Crystal, Space group, Case, Method, Surface energy per unit area [J/m2]
Ta4Cu3, #191, (11-22) surface plane, r2SCAN, 2.61
Ti2Ga3, P4/m, (100) surface, r2SCAN, 1.68